Calculated properties

YAlB (space group Cmcm) by OFR2 -> average DOS within approximately ±0.2 eV of the Fermi level 0.526 states/eV per atom
alpha-elemental tin (space group Fd-3m), ε = +1.6% along [001], all other strain components zero by WC -> average DOS within approximately ±0.2 eV of the Fermi level 0.090 states/eV per atom
cubic F6WYb (space group Fm-3m) by DFT-HSE06 -> average DOS within approximately ±0.2 eV of the Fermi level 1.754 states/eV per atom
hexagonal Pt3Si2Sr (space group P6/mmm), at the lattice parameters of SrPt3Ga2 by DFT-PBEsol -> average DOS within approximately ±0.2 eV of the Fermi level 0.556 states/eV per atom
rhombohedral Mo3Nb2 (space group R-3m), at a pressure of 6 GPa by TM -> average DOS within approximately ±0.2 eV of the Fermi level 0.565 states/eV per atom
tetragonal CaGe2PdPt (space group I-4m2) by DFT-HSE06 -> average DOS within approximately ±0.2 eV of the Fermi level 0.422 states/eV per atom
SnPb3C2Ge2 (space group Pmm2) by optB88-vdW -> average DOS within approximately ±0.2 eV of the Fermi level 0.284 states/eV per atom
orthorhombic CTiV (space group Cmmm) by r2SCAN-L -> average DOS within approximately ±0.2 eV of the Fermi level 0.572 states/eV per atom
FePd2Cu (space group P4/mmm), -1.5% uniaxial strain along [001] by r2SCAN+rVV10 -> average DOS within approximately ±0.2 eV of the Fermi level 0.586 states/eV per atom, average Fermi velocity 4.862 10⁵ m/s, spin polarization near the Fermi level -59.05 %, largest local spin magnetic moment μ_spin 3.363 Bohr magnetons, strain-induced change in total energy 0.493 meV per atom, uniaxial normal stress (compression negative) -0.770 GPa
orthorhombic AuNiSrZn2 (space group Cmcm) by DFT-HSE06 (remark: doubtful) -> average DOS within approximately ±0.2 eV of the Fermi level 0.415 states/eV per atom
tetragonal B2Bi5Ga3 (space group I-4m2) by DFT-HSE06 -> average DOS within approximately ±0.2 eV of the Fermi level 0.062 states/eV per atom
VPt (space group P4/mmm), +1% uniaxial strain along [001] by PBEsol+D3(BJ)-ATM -> average DOS within approximately ±0.2 eV of the Fermi level 0.661 states/eV per atom, average Fermi velocity 4.810 10⁵ m/s, strain-induced change in total energy 1.481 meV per atom, uniaxial normal stress (compression negative) 4.014 GPa